Computed values

[r2SCAN] La2Co2Si [C2/c, #15]: silicon 3p occupation number per atom = 2.9, occupied Si 3p band centre relative to E_F = -3.11 eV
[r2SCAN+rVV10] CrTa2SeS5 [Cm, #8]: chromium 3d occupation number per atom = 4.9, occupied Cr 3d band centre relative to E_F = -2.58 eV, tantalum 5d occupation number per atom = 3.8, selenium 4p occupation number per atom = 4.3, occupied Se 4p band centre relative to E_F = -3.08 eV, sulfur 3p occupation number per atom = 4.4
[r2SCAN+rVV10] Tl3ErSb2S6 [C2/m, #12]: antimony 5p occupation number per atom = 2.2, sulfur 3p occupation number per atom = 4.6, normalized first moment of the occupied S 3p projected density of states about the VBM = -2.62 eV
[r2SCAN] Tb3Ag3Ga8 [Immm, #71]: gallium 4p occupation number per atom = 2.3, occupied Ga 4p band centre relative to E_F = -3.74 eV
[r2SCAN] Rb4CdF6 [R-3c]: rubidium 4p occupation number per atom = 6.0, normalized first moment of the occupied Rb 4p projected density of states about the VBM = -7.65 eV, cadmium 4d occupation number per atom = 9.9, normalized first moment of the occupied Cd 4d projected density of states about the VBM = -4.87 eV, fluorine 2p occupation number per atom = 5.8, normalized first moment of the occupied F 2p projected density of states about the VBM = -1.03 eV
[r2SCAN+rVV10] AuBi2Te [R-3m, #166]: gold 5d occupation number per atom = 9.6, occupied Au 5d band centre relative to E_F = -4.97 eV, bismuth 6s occupation number per atom = 1.9, occupied Bi 6s band centre relative to E_F = -11.03 eV, bismuth 6p occupation number per atom = 3.1, occupied Bi 6p band centre relative to E_F = -3.27 eV
[r2SCAN+rVV10] AuVTe4 [P2/m, #10]: gold 5d occupation number per atom = 9.5, occupied Au 5d band centre relative to E_F = -5.01 eV, vanadium 3d occupation number per atom = 3.8, occupied V 3d band centre relative to E_F = -1.70 eV, tellurium 5s occupation number per atom = 1.9, occupied Te 5s band centre relative to E_F = -11.49 eV
[r2SCAN] Ba2Au3AlGe4 [P-4m2, #115]: germanium 4s occupation number per atom = 1.6, occupied Ge 4s band centre relative to E_F = -8.37 eV, germanium 4p occupation number per atom = 3.2, occupied Ge 4p band centre relative to E_F = -3.04 eV